Computed values

Within RPBE//r2SCAN+rVV10, the reaction SiH2Cl2(g) → SiHCl2* + H* (dissociative adsorption) at the two atoms of one dimer (bare Si and bare Si) on adsorbate-free Si(001)-2×1 with one Sn atom on the nearest crystallographically similar top site not bonded to the site (2.36 nm² cell) (remark: not checked against measurements) is found to have an adsorption energy before reaction (negative if bound) of 0.17 eV and a reaction energy (from the separated reactants to the product) of -1.59 eV.
normal Si-O bond near the interface of a-SiO2 on a-InGaZnO4 (0.4 Å into the amorphous InGaZnO4 from interface 1, total charge 0, reaction: Si-O + H2S → Si-SH + H-O) was studied in r²SCAN (remark: one path at one site in one model; not checked against measurements), where its forward barrier equals 3.62 eV, its reverse barrier equals 2.17 eV and its reaction energy (final less initial state) equals 1.45 eV.